GGA-PBEsol gives AlB2-type CrB₂ (+3% biaxial strain in the (0001) plane, other dimensions held) an orbital part of the moment on the most strongly magnetic element of -0.023 μ_B, a strain energy Es of 29.79 meV/atom and an avg. in-plane stress (+ = tension) of 20.32 GPa.